Calculated properties

Q: What does ωB97M-V//ωB97X-D3(BJ) give for gaseous TiPh(OMe)3 (name: trimethoxo(phenyl)titanium) (remark: not checked against measurements)?
A: The vertical ionization energy is 8.52 eV, the adiabatic ionization potential is 7.94 eV, the adiabatic electron affinity (EA_a) is 0.79 eV and the vertical detachment energy of the anion is 1.48 eV.

Q: What does HSE06 on r2SCAN geometries give for the recoil ejection of SiF3 from the surface of α-cristobalite SiO2(101) with 4.9 F per nm², then modified (O replaced by 2 F: 3.7 per nm²) (T = 0 K, supercell area 1.63 nm², outward normal recoil of the whole SiF₃ species, with its Si atom 1.02 Å deeper than the topmost atom and 1 Si–O bond to the surface) (remark: not checked against measurements)?
A: The unrelaxed removal energy of neutral SiF₃ (all atoms fixed) is 6.21 eV.

Q: What does r2SCAN-D4//ωB97X-D3(BJ) give for gaseous Ir(OH)3F3 (remark: strong spin-orbit coupling is left out)?
A: The doublet energy relative to the quartet state is 41.4 kJ/mol.

Q: What does LAK on r2SCAN geometries give for a Zn atom (bonded to 4 O; 2.35 Å from the defect) at interstitial H (charge +1; as a hydroxyl; nearest metals Zn at 2.3 Å, Zn at 2.4 Å, Zn at 2.6 Å, In at 2.8 Å and Zn at 3.0 Å) in amorphous mixed oxide of indium, gallium and zinc in the atomic proportions 5:1:3 (remark: such values missed their lab check; a learned potential made the glass; the sign means little, as η is near 1)?
A: The nuclear quadrupole coupling constant C_Q of ⁶⁷Zn is -22.2 MHz.

Q: What does ωB97M-V//ωB97X-D3(BJ) give for the gas-phase ligand exchange PtH(MeCp)(CH3)2 + AlH3 → PtH2(MeCp)(CH3) + AlH2(CH3) (remark: not checked against measurements)?
A: The enthalpy of the singlet transition state for step 2 of 2 relative to the separated reactants at 298 K is -21.1 kJ/mol.

Task: estimate the ωB97X-D3(BJ) result for the reactant complex of the gas-phase protolysis Ga(CH3O)2(CH3) + CH3OH → Ga(CH3O)3 + CH4 (singlet).
Answer: distance between the Ga and C atoms whose bond is broken in the reaction 1.95 angstrom, Mayer bond order for the gallium–carbon bond that undergoes cleavage in the reaction 1.09, distance between the H and O atoms whose bond is broken in the reaction 0.98 angstrom, Mayer bond order for the hydrogen–oxygen bond that undergoes cleavage in the reaction 0.91, Ga–O distance (bond formed in the reaction) 2.11 angstrom and Mayer bond order (MBO) of the Ga–O bond created during the reaction 0.38

Task: estimate the HSE06 hybrid DFT result for near-interfacial V_O defect with one H atom added, a-HfO₂ on a-SiO₂, model #2 (distance from interface 1 into the amorphous HfO₂: 1.0 Å) (remark: one site in one model; a metastable level; the passivant doesn't stay bonded at the defect; a nearby site is lower; a lower state of another sort isn't counted; its depth differs with its charge; this method missed its lab check).
Answer: ε(+3/+2) − E_VBM, a-HfO₂ 3.93 eV

Task: estimate the transition-state theory on r2SCAN+rVV10 result for Pd/Ag(111) (single adatom, B step, triangular microfacet) (remark: this method missed its lab check on barriers; the prefactor is assumed, and may be tenfold off; only a scale, as the barrier is under 3 kT).
Answer: exchange-mediated step-descent rate per path, 25 °C 4e+11 s⁻¹, exchange-mediated step-descent rate per path, 100 °C 5.5e+11 s⁻¹, exchange-mediated step-descent rate per path, 250 °C 7.8e+11 s⁻¹ and exchange-mediated step-descent rate per path, 400 °C 9.5e+11 s⁻¹